Computed values

crystal, symmetry, case, theory, remark, calculated E_gap [eV], lab value
Ir9Ag2Cu, "Pm, monoclinic", -, PBE, -, 0.0, -
zinc blende AlN, -, -, PBE, -, 3.3, band gap = 5.34 eV (zincblende)
(010)-oriented MgSnO2 surface, "P21/m, monoclinic", 5.3 Å film, PBE, -, 1.5, -
(110)-oriented FeCoNi surface, "I4mm, tetragonal", 6.9 Å film, PBEsol, -, 0.0, -
(010)-oriented FeTeS surface, "Pmn21, orthorhombic", 9.6 Å film, PBE, doubtful, 0.0, -
(10-10)-oriented Li3N surface, "P6/mmm, hexagonal", 15.6 Å film, HSE06@PBE, -, 1.9, bulk Li3N (P6/mmm): band gap = 2.2 eV (300 K)
FeCoO4, "P2/m, monoclinic", -, PBE+D3(BJ), -, 0.0, -
CrB4, Immm, "(110) surface, 9.7 Å film", WC, doubtful, 0.0, -